Formula & Space group & Method & Calculated energy band gap [eV] \\
\hline
LiTlPuCl$_5$ & No. 15 & r2SCAN+U & 2.0 \\
La$_4$Pd$_3$Ga & No. 25 & DFT (r2SCAN) & 0.0 \\
Ce$_3$Pd$_{20}$Si$_6$ & No. 225 & DFT (r2SCAN) & 0.0 \\
RhSeF & No. 12 & hybrid DFT (HSE06) & 2.0 \\